Simulation summary

| formula | case | functional | remark | result |
|---|---|---|---|---|
| the aqueous reaction CH3C(O)OOH + SiH(OH)2(SiH3) → CH3COOH + SiH(OH)2(OSiH3) | undissociated molecules at 1 mol/L in pure water, no explicit solvent | LC-ωPBE-D3(BJ)/SMD//B3LYP-D4 | checked against only a few measurements | Gibbs energy of reaction at 25 °C -541.3 kJ/mol |
| Ca-Ti co-doped wurtzite GaN with 16.7% Ca and 16.7% Ti on the cation sites | (0001) film at 0% biaxial strain, one quasi-random Ga32Ca8Ti8N48 cell | r²SCAN | not checked against measurements | electromechanical coupling kt² 3.5 % |
| neutral Zn atom interacting with a neutral Lu atom in vacuum | lowest electronic state found, classical scattering by the repulsive part of the potential, by centre-of-mass energy | scalar-relativistic r2SCAN | not checked against measurements | momentum-transfer cross section (at 100 eV) 4.30 Å²; momentum-transfer cross section (at 300 eV) 2.74 Å²; momentum-transfer cross section (at 1000 eV) 1.58 Å²; momentum-transfer cross section (at 3000 eV) 0.890 Å² |
| the reaction CH3O* → HCHO* + H* on Si-terminated CoSi2(111) | - | optB88-vdW//rev-vdW-DF2 | the same calculation in rev-vdW-DF2 missed its lab check | activation barrier from the adsorbed reactant 1.27 eV |